Task: estimate the DD-r2SCAN result for a Zr atom occupying a Ga lattice site in ZB GaAs (net spin 0 μB at charge +1 and 1 μB at charge 0) (remark: such barriers missed their lab check, and real ones can be far lower).
Answer: classical electron capture barrier at charge +1 from the configuration coordinate diagram 0.15 eV and Marcus barrier for electron capture in charge state +1 0.14 eV

Q: What does HSE06 give for a Sn vacancy in rutile SnO$_{2}$ (net spin 1 μB at charge -1 and 2 μB at charge -2, in a metastable form at charge -1) (remark: may be a broken-symmetry spin state; one charge is never the lowest (negative U); the carrier changes its orbital on the way; such barriers missed their lab check, and real ones can be far lower)?
A: The classical electron capture barrier at charge -1 from the configuration coordinate diagram is 0.00 eV, the Marcus barrier for electron capture in charge state -1 is 0.00 eV and the ΔE$_{b}$ for h⁺ capture (Marcus), initial charge state -2 is 0.08 eV.